Relaxed structures from a DFT study of atomic Si adsorbed on Si-terminated tetragonal WSi2(112) precovered with 16.9 Si per nm²

They can include metastable forms and reference structures, such as a clean host or a free molecule. Learned potentials proposed many of the starting structures, and made any amorphous part.

A slab (Si82W24), relaxed in rev-vdW-DF2 with the first 48 atoms held:
106
Lattice="12.8777 0 0 -3.2607 9.6582 0 0 0 25" pbc="T T F"
Si 3.079 3.092 6
Si 9.518 3.092 6
Si -0.154 6.311 6
Si 6.285 6.311 6
Si 3.051 9.531 6
Si 9.49 9.531 6
Si 5.51 2.3 6.67
Si 11.949 2.3 6.67
Si 2.276 5.519 6.67
Si 8.715 5.519 6.67
Si -0.957 8.739 6.67
Si 5.482 8.739 6.67
W 1.479 1.485 7.322
W 7.918 1.485 7.322
W 4.685 4.705 7.322
W 11.124 4.705 7.322
W 1.451 7.924 7.322
W 7.89 7.924 7.322
Si 3.887 0.671 7.973
Si 10.326 0.671 7.973
Si 0.654 3.89 7.973
Si 7.093 3.89 7.973
Si 3.86 7.109 7.973
Si 10.299 7.109 7.973
Si 3.085 3.098 8.643
Si 9.524 3.098 8.643
Si -0.148 6.317 8.643
Si 6.29 6.317 8.643
Si 3.057 9.537 8.643
Si 9.496 9.537 8.643
W 5.493 2.283 9.294
W 11.932 2.283 9.294
W 2.26 5.503 9.294
W 8.699 5.503 9.294
W -0.973 8.722 9.294
W 5.465 8.722 9.294
Si 1.462 1.468 9.946
Si 7.901 1.468 9.946
Si 4.668 4.688 9.946
Si 11.107 4.688 9.946
Si 1.435 7.907 9.946
Si 7.874 7.907 9.946
Si 3.893 0.676 10.616
Si 10.332 0.676 10.616
Si 0.66 3.896 10.616
Si 7.099 3.896 10.616
Si 3.866 7.115 10.616
Si 10.304 7.115 10.616
W 3.087 3.101 11.341
W 9.539 3.062 11.317
W -0.174 6.314 11.294
W 6.295 6.325 11.281
W 3.033 9.519 11.293
W 9.482 9.522 11.305
Si 11.934 2.285 11.918
Si 2.258 5.506 11.935
Si 8.731 5.47 11.917
Si -1.003 8.742 11.917
Si 5.459 8.744 11.91
Si 5.526 2.261 12.011
Si 4.679 4.768 12.494
Si 7.909 7.92 12.537
Si 11.166 4.651 12.563
Si 1.42 7.922 12.636
Si 1.462 1.494 12.676
Si 7.859 1.466 12.732
W 0.668 3.939 13.24
W 7.188 3.937 13.211
W 3.84 7.166 13.231
W 3.801 0.646 13.278
W 10.352 0.613 13.313
W 10.36 7.046 13.292
Si -0.166 6.227 13.813
Si 6.14 6.243 13.827
Si 2.913 9.53 13.847
Si 3.507 3.078 13.869
Si 9.597 3.098 13.902
Si 9.519 9.483 13.875
Si -0.525 2.054 14.518
Si 8.346 6.002 14.519
Si -0.581 8.422 14.645
Si 5.066 9.23 14.605
Si 2.098 6.048 14.675
Si 5.438 4.034 15.053
Si 10.579 5.078 15.184
Si 7.479 8.456 15.226
Si 2.682 1.319 15.549
Si 2.048 3.594 15.645
Si 4.537 6.361 15.633
Si 7.866 3.145 15.678
Si 9.81 7.964 15.833
Si 4.92 0.472 15.867
Si 9.931 1.526 15.879
Si -0.201 4.269 15.987
Si 8.633 5.194 16.697
Si 0.86 0.419 16.81
Si 0.404 8.347 16.834
Si 8.311 0.116 16.949
Si 11.987 2.161 16.942
Si 1.165 6.12 16.903
Si 6.008 7.594 16.989
Si 6.497 1.775 17.056
Si 3.275 4.984 17.118
Si 5.556 4.002 17.483
Si 2.945 0.603 18.037
Si 6.994 5.811 18.375

A slab (Si82W24), relaxed in rev-vdW-DF2 with the first 48 atoms held:
106
Lattice="12.8777 0 0 -3.2607 9.6582 0 0 0 25" pbc="T T F"
Si 3.079 3.092 6
Si 9.518 3.092 6
Si -0.154 6.311 6
Si 6.285 6.311 6
Si 3.051 9.531 6
Si 9.49 9.531 6
Si 5.51 2.3 6.67
Si 11.949 2.3 6.67
Si 2.276 5.519 6.67
Si 8.715 5.519 6.67
Si -0.957 8.739 6.67
Si 5.482 8.739 6.67
W 1.479 1.485 7.322
W 7.918 1.485 7.322
W 4.685 4.705 7.322
W 11.124 4.705 7.322
W 1.451 7.924 7.322
W 7.89 7.924 7.322
Si 3.887 0.671 7.973
Si 10.326 0.671 7.973
Si 0.654 3.89 7.973
Si 7.093 3.89 7.973
Si 3.86 7.109 7.973
Si 10.299 7.109 7.973
Si 3.085 3.098 8.643
Si 9.524 3.098 8.643
Si -0.148 6.317 8.643
Si 6.29 6.317 8.643
Si 3.057 9.537 8.643
Si 9.496 9.537 8.643
W 5.493 2.283 9.294
W 11.932 2.283 9.294
W 2.26 5.503 9.294
W 8.699 5.503 9.294
W -0.973 8.722 9.294
W 5.465 8.722 9.294
Si 1.462 1.468 9.946
Si 7.901 1.468 9.946
Si 4.668 4.688 9.946
Si 11.107 4.688 9.946
Si 1.435 7.907 9.946
Si 7.874 7.907 9.946
Si 3.893 0.676 10.616
Si 10.332 0.676 10.616
Si 0.66 3.896 10.616
Si 7.099 3.896 10.616
Si 3.866 7.115 10.616
Si 10.304 7.115 10.616
W 3.082 3.093 11.295
W 9.516 3.079 11.286
W -0.174 6.321 11.274
W 6.292 6.315 11.347
W 3.044 9.514 11.314
W 9.475 9.526 11.315
Si 11.91 2.271 11.937
Si 2.278 5.503 11.924
Si 8.701 5.508 11.913
Si -0.98 8.752 11.908
Si 5.506 2.27 11.971
Si 5.47 8.73 11.95
Si 11.134 4.698 12.379
Si 1.448 1.495 12.615
Si 4.68 4.733 12.618
Si 1.439 7.926 12.648
Si 7.912 7.907 12.589
Si 7.833 1.437 12.765
W 3.806 0.682 13.223
W 7.186 3.923 13.247
W 0.603 3.954 13.2
W 3.865 7.118 13.28
W 10.345 7.087 13.312
W 10.359 0.619 13.353
Si 3.158 3.111 13.825
Si 9.558 3.05 13.841
Si -0.13 6.36 13.801
Si 2.901 9.466 13.928
Si 9.528 9.519 13.892
Si 6.256 6.254 13.989
Si 8.676 5.624 14.549
Si -0.467 2.114 14.616
Si 2.04 5.896 14.611
Si 11.206 4.676 14.742
Si -0.697 8.564 14.699
Si 5.096 9.316 14.683
Si 5.337 3.261 14.818
Si 7.427 8.269 15.204
Si 2.652 1.329 15.529
Si 1.566 3.491 15.627
Si 7.861 3.066 15.696
Si 4.414 6.492 15.726
Si 4.823 0.44 15.869
Si 9.989 1.696 15.907
Si 9.764 7.76 15.869
Si 8.548 5.055 16.83
Si 0.901 6.196 16.811
Si 2.914 4.998 16.935
Si 0.228 8.426 16.94
Si 8.261 0.489 16.982
Si 12.074 2.333 16.997
Si -1.051 4.836 17
Si 5.739 7.954 17.034
Si -1.914 9.599 17.007
Si 6.294 1.823 17.067
Si 4.997 3.861 17.18
Si 6.383 5.737 17.253
Si 10.201 6.343 17.939

A slab (Si82W24), relaxed in rev-vdW-DF2 with the first 48 atoms held:
106
Lattice="12.8777 0 0 -3.2607 9.6582 0 0 0 25" pbc="T T F"
Si 3.079 3.092 6
Si 9.518 3.092 6
Si -0.154 6.311 6
Si 6.285 6.311 6
Si 3.051 9.531 6
Si 9.49 9.531 6
Si 5.51 2.3 6.67
Si 11.949 2.3 6.67
Si 2.276 5.519 6.67
Si 8.715 5.519 6.67
Si -0.957 8.739 6.67
Si 5.482 8.739 6.67
W 1.479 1.485 7.322
W 7.918 1.485 7.322
W 4.685 4.705 7.322
W 11.124 4.705 7.322
W 1.451 7.924 7.322
W 7.89 7.924 7.322
Si 3.887 0.671 7.973
Si 10.326 0.671 7.973
Si 0.654 3.89 7.973
Si 7.093 3.89 7.973
Si 3.86 7.109 7.973
Si 10.299 7.109 7.973
Si 3.085 3.098 8.643
Si 9.524 3.098 8.643
Si -0.148 6.317 8.643
Si 6.29 6.317 8.643
Si 3.057 9.537 8.643
Si 9.496 9.537 8.643
W 5.493 2.283 9.294
W 11.932 2.283 9.294
W 2.26 5.503 9.294
W 8.699 5.503 9.294
W -0.973 8.722 9.294
W 5.465 8.722 9.294
Si 1.462 1.468 9.946
Si 7.901 1.468 9.946
Si 4.668 4.688 9.946
Si 11.107 4.688 9.946
Si 1.435 7.907 9.946
Si 7.874 7.907 9.946
Si 3.893 0.676 10.616
Si 10.332 0.676 10.616
Si 0.66 3.896 10.616
Si 7.099 3.896 10.616
Si 3.866 7.115 10.616
Si 10.304 7.115 10.616
W 3.071 3.112 11.324
W 9.544 3.075 11.325
W -0.169 6.296 11.281
W 6.288 6.316 11.262
W 3.033 9.518 11.293
W 9.482 9.528 11.309
Si 11.935 2.29 11.937
Si 2.27 5.511 11.914
Si 8.718 5.476 11.928
Si -0.998 8.737 11.899
Si 5.466 8.755 11.908
Si 5.519 2.265 12.016
Si 4.677 4.748 12.503
Si 1.463 1.48 12.648
Si 11.159 4.658 12.576
Si 1.424 7.915 12.632
Si 7.87 7.93 12.588
Si 7.854 1.458 12.768
W 3.811 0.655 13.206
W 7.165 3.921 13.2
W 3.854 7.186 13.211
W 10.356 0.645 13.296
W 0.723 3.935 13.318
W 10.356 7.076 13.315
Si -0.18 6.213 13.803
Si 6.145 6.265 13.803
Si 3.329 3.096 13.881
Si 9.58 3.095 13.943
Si 2.935 9.534 13.876
Si 9.512 9.493 13.894
Si -0.484 2.058 14.517
Si 8.289 6.074 14.496
Si 2.102 6.068 14.614
Si -0.51 8.439 14.583
Si 5.111 9.202 14.586
Si 5.374 4.009 15.001
Si 10.492 5.173 15.154
Si 2.826 1.23 15.498
Si 4.541 6.372 15.6
Si 7.54 8.949 15.558
Si 7.793 3.249 15.685
Si 9.734 7.942 15.812
Si 5.006 0.515 15.87
Si 1.961 3.416 15.874
Si -0.281 4.476 15.877
Si 9.933 1.53 16.026
Si 8.6 5.321 16.681
Si 11.965 2.387 16.83
Si 1.184 6.161 16.834
Si 0.447 8.385 16.785
Si 8.239 0.125 16.96
Si 6.01 7.618 16.959
Si -1.665 9.425 16.987
Si 6.509 1.831 17.095
Si 3.255 4.99 17.076
Si 5.544 4.061 17.45
Si 1.175 2.001 17.834
Si 6.964 5.859 18.389

A slab (Si82W24), relaxed in rev-vdW-DF2 with the first 48 atoms held:
106
Lattice="12.8777 0 0 -3.2607 9.6582 0 0 0 25" pbc="T T F"
Si 3.079 3.092 6
Si 9.518 3.092 6
Si -0.154 6.311 6
Si 6.285 6.311 6
Si 3.051 9.531 6
Si 9.49 9.531 6
Si 5.51 2.3 6.67
Si 11.949 2.3 6.67
Si 2.276 5.519 6.67
Si 8.715 5.519 6.67
Si -0.957 8.739 6.67
Si 5.482 8.739 6.67
W 1.479 1.485 7.322
W 7.918 1.485 7.322
W 4.685 4.705 7.322
W 11.124 4.705 7.322
W 1.451 7.924 7.322
W 7.89 7.924 7.322
Si 3.887 0.671 7.973
Si 10.326 0.671 7.973
Si 0.654 3.89 7.973
Si 7.093 3.89 7.973
Si 3.86 7.109 7.973
Si 10.299 7.109 7.973
Si 3.085 3.098 8.643
Si 9.524 3.098 8.643
Si -0.148 6.317 8.643
Si 6.29 6.317 8.643
Si 3.057 9.537 8.643
Si 9.496 9.537 8.643
W 5.493 2.283 9.294
W 11.932 2.283 9.294
W 2.26 5.503 9.294
W 8.699 5.503 9.294
W -0.973 8.722 9.294
W 5.465 8.722 9.294
Si 1.462 1.468 9.946
Si 7.901 1.468 9.946
Si 4.668 4.688 9.946
Si 11.107 4.688 9.946
Si 1.435 7.907 9.946
Si 7.874 7.907 9.946
Si 3.893 0.676 10.616
Si 10.332 0.676 10.616
Si 0.66 3.896 10.616
Si 7.099 3.896 10.616
Si 3.866 7.115 10.616
Si 10.304 7.115 10.616
W 3.09 3.1 11.332
W 9.531 3.07 11.31
W -0.182 6.316 11.283
W 6.295 6.323 11.312
W 3.043 9.518 11.301
W 9.471 9.535 11.297
Si 11.916 2.275 11.941
Si 2.269 5.49 11.934
Si 8.706 5.492 11.928
Si 5.463 8.735 11.93
Si -0.991 8.755 11.902
Si 5.52 2.264 12.024
Si 11.12 4.711 12.426
Si 4.679 4.753 12.53
Si 1.462 1.503 12.636
Si 1.428 7.916 12.628
Si 7.921 7.918 12.553
Si 7.841 1.437 12.757
W 3.805 0.649 13.231
W 0.621 3.939 13.213
W 7.213 3.928 13.245
W 3.833 7.141 13.235
W 10.334 7.122 13.272
W 10.357 0.595 13.366
Si -0.16 6.307 13.8
Si 9.525 9.529 13.827
Si 9.585 3.022 13.894
Si 3.397 3.077 13.893
Si 6.211 6.268 13.9
Si 2.876 9.473 13.907
Si -0.405 2.076 14.633
Si 8.548 5.796 14.615
Si 2.034 5.942 14.623
Si 5.056 9.232 14.615
Si -0.616 8.495 14.685
Si 11.348 4.473 14.82
Si 5.381 4.002 15.015
Si 7.431 8.202 15.237
Si 2.681 1.294 15.537
Si 1.714 3.485 15.584
Si 4.455 6.265 15.613
Si 7.818 2.971 15.672
Si 9.845 7.899 15.767
Si 4.833 0.434 15.908
Si 9.908 1.526 15.952
Si 8.23 4.987 16.861
Si 10.368 5.796 16.94
Si 1.151 6.145 16.907
Si 0.292 8.35 16.922
Si 8.305 0.06 16.977
Si 12.078 2.065 16.978
Si 3.126 4.818 16.994
Si 5.866 7.496 17.028
Si 6.438 1.67 17.095
Si -0.574 4.516 17.07
Si -1.852 9.576 17.06
Si 5.349 3.858 17.437
Si 6.631 5.677 18.469

A slab (Si82W24), relaxed in rev-vdW-DF2 with the first 48 atoms held:
106
Lattice="12.8777 0 0 -3.2607 9.6582 0 0 0 25" pbc="T T F"
Si 3.079 3.092 6
Si 9.518 3.092 6
Si -0.154 6.311 6
Si 6.285 6.311 6
Si 3.051 9.531 6
Si 9.49 9.531 6
Si 5.51 2.3 6.67
Si 11.949 2.3 6.67
Si 2.276 5.519 6.67
Si 8.715 5.519 6.67
Si -0.957 8.739 6.67
Si 5.482 8.739 6.67
W 1.479 1.485 7.322
W 7.918 1.485 7.322
W 4.685 4.705 7.322
W 11.124 4.705 7.322
W 1.451 7.924 7.322
W 7.89 7.924 7.322
Si 3.887 0.671 7.973
Si 10.326 0.671 7.973
Si 0.654 3.89 7.973
Si 7.093 3.89 7.973
Si 3.86 7.109 7.973
Si 10.299 7.109 7.973
Si 3.085 3.098 8.643
Si 9.524 3.098 8.643
Si -0.148 6.317 8.643
Si 6.29 6.317 8.643
Si 3.057 9.537 8.643
Si 9.496 9.537 8.643
W 5.493 2.283 9.294
W 11.932 2.283 9.294
W 2.26 5.503 9.294
W 8.699 5.503 9.294
W -0.973 8.722 9.294
W 5.465 8.722 9.294
Si 1.462 1.468 9.946
Si 7.901 1.468 9.946
Si 4.668 4.688 9.946
Si 11.107 4.688 9.946
Si 1.435 7.907 9.946
Si 7.874 7.907 9.946
Si 3.893 0.676 10.616
Si 10.332 0.676 10.616
Si 0.66 3.896 10.616
Si 7.099 3.896 10.616
Si 3.866 7.115 10.616
Si 10.304 7.115 10.616
W 3.091 3.104 11.312
W 9.525 3.068 11.304
W -0.188 6.324 11.291
W 6.297 6.32 11.314
W 3.038 9.52 11.3
W 9.474 9.523 11.294
Si 11.928 2.27 11.935
Si 8.713 5.48 11.92
Si 5.457 8.737 11.928
Si -0.994 8.753 11.897
Si 5.503 2.267 12.014
Si 2.259 5.5 11.953
Si 11.172 4.653 12.445
Si 4.669 4.773 12.524
Si 1.443 1.495 12.63
Si 1.425 7.939 12.619
Si 7.928 7.913 12.552
Si 7.831 1.444 12.749
W 3.785 0.669 13.234
W 0.64 3.918 13.193
W 7.184 3.929 13.235
W 3.823 7.169 13.244
W 10.364 0.603 13.343
W 10.351 7.065 13.345
Si 3.347 3.098 13.836
Si -0.124 6.314 13.803
Si 9.575 3.046 13.875
Si 6.227 6.297 13.896
Si 9.542 9.449 13.877
Si 2.842 9.499 13.93
Si 8.563 5.742 14.547
Si -0.433 2.01 14.597
Si 5.042 9.268 14.602
Si 2.03 6.078 14.725
Si -0.696 8.539 14.675
Si 11.026 4.797 14.856
Si 5.347 4.065 15.026
Si 7.404 8.3 15.18
Si 2.656 1.342 15.533
Si 7.73 2.944 15.603
Si 4.483 6.356 15.613
Si 1.807 3.637 15.659
Si 9.936 1.553 15.899
Si 4.793 0.446 15.962
Si 9.638 7.751 15.961
Si -0.303 4.274 16.643
Si 8.554 4.875 16.696
Si 8.286 0.172 16.942
Si 0.146 8.402 16.947
Si -2.021 9.644 16.943
Si 12.062 1.933 16.979
Si 1.093 6.221 17.006
Si 5.891 7.638 16.974
Si 6.408 1.727 17.127
Si 3.208 4.995 17.081
Si 5.609 4.052 17.472
Si 9.483 6.367 18.192
Si 6.981 5.975 18.309

A slab (Si81W24), relaxed in rev-vdW-DF2 with the first 48 atoms held:
105
Lattice="12.8777 0 0 -3.2607 9.6582 0 0 0 25" pbc="T T F"
Si 3.079 3.092 6
Si 9.518 3.092 6
Si -0.154 6.311 6
Si 6.285 6.311 6
Si 3.051 9.531 6
Si 9.49 9.531 6
Si 5.51 2.3 6.67
Si 11.949 2.3 6.67
Si 2.276 5.519 6.67
Si 8.715 5.519 6.67
Si -0.957 8.739 6.67
Si 5.482 8.739 6.67
W 1.479 1.485 7.322
W 7.918 1.485 7.322
W 4.685 4.705 7.322
W 11.124 4.705 7.322
W 1.451 7.924 7.322
W 7.89 7.924 7.322
Si 3.887 0.671 7.973
Si 10.326 0.671 7.973
Si 0.654 3.89 7.973
Si 7.093 3.89 7.973
Si 3.86 7.109 7.973
Si 10.299 7.109 7.973
Si 3.085 3.098 8.643
Si 9.524 3.098 8.643
Si -0.148 6.317 8.643
Si 6.29 6.317 8.643
Si 3.057 9.537 8.643
Si 9.496 9.537 8.643
W 5.493 2.283 9.294
W 11.932 2.283 9.294
W 2.26 5.503 9.294
W 8.699 5.503 9.294
W -0.973 8.722 9.294
W 5.465 8.722 9.294
Si 1.462 1.468 9.946
Si 7.901 1.468 9.946
Si 4.668 4.688 9.946
Si 11.107 4.688 9.946
Si 1.435 7.907 9.946
Si 7.874 7.907 9.946
Si 3.893 0.676 10.616
Si 10.332 0.676 10.616
Si 0.66 3.896 10.616
Si 7.099 3.896 10.616
Si 3.866 7.115 10.616
Si 10.304 7.115 10.616
W 3.088 3.09 11.301
W 9.522 3.082 11.292
W -0.168 6.313 11.275
W 6.28 6.316 11.338
W 3.039 9.516 11.302
W 9.473 9.531 11.299
Si 11.914 2.271 11.937
Si 2.283 5.496 11.934
Si 8.704 5.515 11.9
Si -0.977 8.746 11.9
Si 5.46 8.732 11.945
Si 5.508 2.269 11.984
Si 11.117 4.725 12.427
Si 1.458 1.49 12.612
Si 4.684 4.733 12.626
Si 7.897 7.908 12.571
Si 1.433 7.907 12.655
Si 7.828 1.442 12.769
W 3.804 0.662 13.226
W 0.63 3.937 13.208
W 7.202 3.937 13.239
W 10.335 7.118 13.246
W 10.35 0.624 13.328
W 3.862 7.129 13.278
Si 3.215 3.092 13.848
Si -0.175 6.309 13.823
Si 9.571 3.035 13.852
Si 2.877 9.474 13.927
Si 9.507 9.485 13.875
Si 6.285 6.262 14.004
Si 8.741 5.594 14.514
Si -0.402 2.055 14.596
Si 2.024 5.896 14.618
Si -0.71 8.531 14.674
Si 5.069 9.297 14.653
Si -1.471 4.407 14.831
Si 5.416 3.248 14.863
Si 7.389 8.307 15.143
Si 2.618 1.273 15.53
Si 1.604 3.476 15.639
Si 4.439 6.485 15.697
Si 7.938 3.27 15.761
Si 9.646 7.688 15.793
Si 4.792 0.383 15.902
Si 9.949 1.664 15.892
Si 0.819 6.03 16.846
Si 8.222 0.445 16.946
Si 12.051 2.258 16.939
Si 2.976 4.978 16.933
Si 9.006 5.332 16.867
Si 0.215 8.3 16.906
Si 6.293 1.871 16.968
Si 5.79 7.917 17.01
Si -1.924 9.429 16.97
Si 5.161 3.978 17.224
Si -1.228 4.707 17.152
Si 6.703 5.765 17.219
